Computed values

r²SCAN+rVV10//rev-vdW-DF2 predicts that the reaction WF6(g) + 3/2 SiH2Cl2(g) → W(s) + 3/2 SiF4(g) + 3 HCl(g) (remark: this method missed its lab check, putting depositions too far uphill) has an electronic energy change of the reaction, ΔE of -2.88 eV, a free energy of reaction, ΔGr, at 200 °C and a partial pressure of 1 bar for each gas of -4.05 eV, a free energy of reaction, ΔGr, at 300 °C and a partial pressure of 1 bar for each gas of -4.28 eV and a free energy of reaction, ΔGr, at 400 °C and a partial pressure of 1 bar for each gas of -4.52 eV. RPBE predicts that interstitial S solute at the asymmetric 52.2° Σ75 (3 -4 0)/(2 -11 10) boundary in fcc Cu (site ranked 2 of 62 from the most stable by a learned potential, 1.04 solute atoms per nm²) (remark: not checked against measurements) has a segregation energy, E_seg = E(segregated) − E(most stable site in bulk Cu) of -0.93 eV. r²SCAN+rVV10 gives Y-doped tetragonal (P42/nmc) HfO2 with Y on 6.25% of cation sites and compensating vacancies on 1.56% of O sites (stress-free, one quasi-random Hf30Y2O63 cell) (remark: not checked against measurements) a bulk modulus (Voigt–Reuss–Hill average) of 203 GPa and an isotropic aggregate shear modulus, (GV + GR)/2 of 64 GPa. r²SCAN+rVV10 predicts that W 2-atom cluster on dimerized Si(100)-(2×1) carrying a single F on every dimer atom (lowest form found, including any reaction with the surface) (remark: an atom lies within the surface; it reacts with the surface, and a lower structure may well be missing) has a minimum intra-cluster W-W bond length of 2.34 Å, a d_min(F_surf) of 1.87 Å, a cluster-projected net spin moment, Hirshfeld scheme of 0.0 Bohr magnetons and an adhesion energy relative to the free cluster frozen in its supported geometry (positive = bound) of 7.60 eV. BEEF-vdW on rev-vdW-DF2 geometries predicts that an ordered monolayer of the alcohol C18H38O (R-OH → RO* + ½ H2, R = octadecyl) on (0001) face of bare ruthenium (remark: this kind of calculation missed its lab check) has a SAM packing density with the lowest energy per adsorbate (3.97 vs 4.54 vs 5.29) of 5.29 molecules/nm². r²SCAN gives a defect pair of carbon replacing aluminum and fluorine replacing oxygen in corundum (aluminum oxide) (in its lowest form at each charge) (remark: not checked against measurements) a relaxation volume of the defect with charge 0 of 1.0 Å^3, a dE_f/dε for biaxial strain in the (001) plane, tension positive, q = 0 of 43 meV/%, a rate of change of the formation energy with uniaxial-stress tensile strain along [100], q = 0, lowest value over orientations of 5 meV/% and a strain sensitivity of the defect formation energy under [100] uniaxial tensile stress, signed maximum over orientations (q = 0) of 28 meV/%. r²SCAN predicts that wurtzite Al0.75Sc0.25N co-doped with Ti on 8.33% of cation sites and C on 8.33% of anion sites (stress-free, one quasi-random Al32Sc12Ti4C4N44 cell) (remark: the same calculation in r2SCAN+rVV10 missed its lab check) has a high-frequency dielectric constant perpendicular to the c axis of 5.35 and an optical dielectric constant along the c-axis of 5.77. LAK on r²SCAN geometries gives a Ga atom (bonded to 4 O at 1.81 to 1.90 Å) (the lower in coupling of 2 such) in low-density a-InGaZnO4 model with ρ = 4.75 g·cm⁻³ (defect-free, quenched sample 6) (remark: such values missed their lab check; a learned potential made the glass) a ⁷¹Ga quadrupolar coupling constant C_Q of -12.9 MHz. optB88-vdW//rev-vdW-DF2 gives SiF(ads) on Mo(110) (1.12 nm² cell) (remark: lies above a mixture of thinner and denser layers in rev-vdW-DF2) an adsorbate formation energy, averaged over all adsorbates at 5.3/nm², with respect to HF(g), SiH4(g) and H2(g) of -2.54 eV. RPBE on rescaled r²SCAN geometries gives a freestanding 1.7 nm (001) film of titanium disilicide in Fddd (with a the shortest axis and c the longest, 8 atomic layers, with 5.1 N atoms/nm² adsorbed in an ordered layer on the top face, 300 K, current along [100]) (remark: not checked against measurements; functionals differ widely on its moments) a ballistic conductance per unit width of 10.8 G₀/nm, a specific ballistic conductance Gb/A of 0.486 ×10¹⁵ S/m², a ballistic conductance per unit area normalised by its bulk value of 0.734, an electrical conductivity normalized to the bulk value for the same constant relaxation time of 0.477 and a ballistic conductance normalized to the clean-film value in the same crystallographic direction of 0.912. PBEsol gives ZrO2 in space group Pca2₁ (No. 29) ((111) film at +3% biaxial strain, uniform polarization reversal through the tetragonal structure) (remark: not checked against measurements; the tetragonal structure is no minimum here, so the path may pass by others) a polarization reversal barrier of 16.0 meV per formula unit and a ferroelectric polarization Ps along c, half of the total reversal 2P_s of 43.6 μC cm⁻². ωB97X-D3(BJ) gives gaseous SnCl4(PMe3)⁻ (doublet, anion of: tetrachloro(trimethylphosphine)tin) a vibrational zero-point energy of 3.255 eV.